Calculated properties

MACE-MPA-0 (machine-learned potential) gives AgCaMgSi2 [I-4m2, No. 119] a shear modulus (Hill average) of 36.16 GPa, a Young's modulus (Hill average) of 91.22 GPa, an elastic constant C11 of 112.9 GPa, an elastic constant C12 of 26.30 GPa, an elastic constant C13 of 42.18 GPa and an elastic constant C33 of 131.1 GPa. r2SCAN+D3(BJ)-ATM predicts that CsLuO2 [P6_3/mmc, No. 194] (remark: without LO-TO splitting) has a top optical phonon of 488 cm-1.